Calculations on LaCu5 (F-43m) (on the lattice of LaAg5) with DFT (PBEsol) yield a density of states N(E) averaged over approximately E_F ± 0.2 eV of 0.718 states/eV per atom.

When MnTe2 (pyrite, Pa-3) is measured, the ordered moment is 5 μB (for Mn). Calculations on manganese ditelluride (P6_3mc, #186) with optB86b-vdW+SOC yield a density of states N(E) averaged over approximately E_F ± 0.2 eV of 0.653 states/eV per atom, a largest on-site spin moment of 3.221 Bohr magnetons and a largest magnitude of the atomic orbital moment μ_L of 0.081 Bohr magnetons.

With DFT-LDA, we obtain for Al4NiCoW2 (P4/mmm, #123) a density of states N(E) averaged over approximately E_F ± 0.2 eV of 0.390 states/eV per atom.

Calculations on Ta6InSn (Pm-3) with r2SCAN meta-GGA yield a density of states N(E) averaged over approximately E_F ± 0.2 eV of 1.281 states/eV per atom.

With HSE06 hybrid DFT, we obtain for Hg2SnPb2Se5 (I4mm, #107) a density of states N(E) averaged over approximately E_F ± 0.2 eV of 0.177 states/eV per atom.

Calculations on ZnCu2LiSc4 (R-3m, #166) with DFT (PBEsol) yield a density of states N(E) averaged over approximately E_F ± 0.2 eV of 0.993 states/eV per atom, an isotropic shear modulus μ (Hill approximation) of 35.91 GPa, a Young's modulus (Voigt–Reuss–Hill average) of 93.11 GPa, an elastic stiffness c11 of 132.6 GPa, an elastic stiffness c12 of 52.81 GPa and an elastic stiffness c13 of 45.49 GPa.

With DFT-LDA, we obtain for In2CuAgNi2 (P-6m2, #187) a density of states N(E) averaged over approximately E_F ± 0.2 eV of 0.465 states/eV per atom.

Calculations on AlPtCr (P6_3/mmc, #194) with AM05+SOC (remark: not the ground state) yield a density of states N(E) averaged over approximately E_F ± 0.2 eV of 0.660 states/eV per atom, a largest on-site spin moment of 3.010 Bohr magnetons and a largest magnitude of the atomic orbital moment μ_L of 0.028 Bohr magnetons.

With MVS, we obtain for Al3Mn2Ru (P4/mmm, #123) a density of states N(E) averaged over approximately E_F ± 0.2 eV of 0.499 states/eV per atom, a DOS spin polarization near E_F of -12.69 % and a largest on-site spin moment of 3.155 Bohr magnetons.

With LDA (VWN), we obtain for RhPtW6 (P4/mmm, #123) (pressure: 4.5 GPa) a density of states N(E) averaged over approximately E_F ± 0.2 eV of 0.890 states/eV per atom.

With DFT (PBEsol), we obtain for RbSiTe2 (I4/mcm, #140) a density of states N(E) averaged over approximately E_F ± 0.2 eV of 0.279 states/eV per atom.

Calculations on LaGaAsBi (C2221) (at 2 GPa) with r2SCAN meta-GGA yield a density of states N(E) averaged over approximately E_F ± 0.2 eV of 0.075 states/eV per atom.

With r2SCAN meta-GGA, we obtain for BiTiSr2O6 (R-3, #148) a density of states N(E) averaged over approximately E_F ± 0.2 eV of 0.224 states/eV per atom.

Calculations on Cd2SnSiAs4 (I-42m) with r2SCAN meta-GGA yield a density of states N(E) averaged over approximately E_F ± 0.2 eV of 0.054 states/eV per atom.

With DFT-LDA, we obtain for AlTi2N MAX phase a density of states N(E) averaged over approximately E_F ± 0.2 eV of 0.472 states/eV per atom.

With MS-PBEl, we obtain for V5Al4 (I4/mmm) a density of states N(E) averaged over approximately E_F ± 0.2 eV of 0.530 states/eV per atom.